Compound & Symmetry & Method & Remark & Highest Γ-point phonon frequency [cm-1] \\
\hline
Hf$_2$TiSSe$_5$ & P3m1, #156 & rVV10 & without LO-TO splitting & 298 \\